First-principles data

crystal	symmetry	theory	atomic volume [A^3/atom]
Ge3Sn3N8	P-6, No. 174	DFT-r2SCAN	14.3